First-principles data

decomposition of adsorbed CH2C(O)O to adsorbed CH2 and adsorbed CO2 on the Mo(111) surface was studied in optB88-vdW//rev-vdW-DF2 (remark: not checked against measurements), where its energy change of the surface reaction, each species adsorbed on its own equals 0.30 eV.
Within r²SCAN+rVV10//rev-vdW-DF2, the decomposition of surface-bound CHNH to surface-bound CH and NH on aluminum-terminated Al3Ti(110) (remark: not checked against measurements) is found to have an energy change of the surface reaction, each species adsorbed on its own of -1.26 eV.
Within HSE06-D3(BJ)//r²SCAN+rVV10 with a ωB97M-V cluster correction, the etch step (*Si)GeI3 → *SiI + GeI2(g) (GeI2 leaving) on Si(111) surface with each topmost Si atom bonded to one H atom (cell area 1.15 nm²) (remark: r2SCAN+rVV10 missed its lab check on desorption) is found to have a ΔE_rxn (to separated products) of 0.83 eV.
loss of one Cl atom from adsorbed SiH2Cl to the surface, forming SiH2* and Cl*, on Si-terminated Mo5Si3(110) was studied in rev-vdW-DF2 (remark: not checked against measurements), where its energy change of the surface reaction, each species adsorbed on its own equals -0.13 eV.
The reaction [C2H3O2]* + Ru(tmm)(CO)3 → [C2H3O2]Ru(tmm)(CO)2* + CO (Ru(tmm)(CO)3 = tricarbonyl(trimethylenemethane)ruthenium) at a full inhibitor layer of acetic acid (bound by AcOH + OH* → C2H3O2* + H2O; 0.7 per nm²) on methyl-functionalized amorphous SiO2 (model of SiOCH) with 2.8 Si-CH3/nm² and 1.4 OH/nm² (surface cell area 1.45 nm²) was studied in r²SCAN+rVV10 (remark: not checked against measurements; one patch of a glass that a learned potential made; the slab may have a lower form), where its reaction energy with the products still adsorbed, referenced to the separated reactants equals 1.19 eV and its overall energy change of reaction from isolated reactants to isolated products equals 1.36 eV.
scission of surface-bound Co(CO)2(NO) into surface-bound Co(CO)(NO) and CO on the Co/Si termination of CoSi(100) was studied in rev-vdW-DF2 (remark: this method puts whole depositions too far uphill), where its energy change of the surface reaction, each species adsorbed on its own equals -0.51 eV.
Within rev-vdW-DF2, the surface reaction RuOF4* + Zn* ⟶ RuOF3* + ZnF* on the Ru(0001) slab (remark: this method puts whole depositions too far uphill) is found to have an energy change of the surface reaction, each species adsorbed on its own of -0.53 eV.
Within rev-vdW-DF2, the reaction NO* → N* + O* on Si-terminated ZrSi2(021) (axes c < a < b) (remark: not checked against measurements; the surface itself rearranges) is found to have an energy change of the surface reaction, each species adsorbed on its own of -3.23 eV.